Simulation summary

Compound, Symmetry, Method, ΔEf [eV per atom], observed
holmium copper oxide HoCuO3, No. 62, r2SCAN+U, -2.29, -
Sr5In2Se6, R-3m, r2SCAN, -1.91, -
cadmium zinc sulfide Cd3ZnS4, No. 186, r2SCAN+rVV10, -0.83, -
half-Heusler TaCoSn, F-43m, r2SCAN+rVV10, -0.27, -
zinc manganese oxide ZnMn3O4, No. 121, r2SCAN+U, -1.89, -
tantalum niobium nitride TaNbN2, No. 194, r2SCAN, -1.33, -
WO3, R-3c, r2SCAN, -2.27, WO3 (P21/c): formation enthalpy -196.3 kcal/mol
Rb2TeS2, No. 36, r2SCAN+rVV10, -0.99, -
calcium platinum silicide CaPtSi, No. 198, r2SCAN, -1.07, -
CsW2(NO2)F14, No. 2, r2SCAN+rVV10, -2.51, -
Cu2HgSiTe3S, No. 8, r2SCAN+rVV10, -0.20, -
titanium beryllium carbide Ti2Be2C3, No. 194, r2SCAN, -0.55, -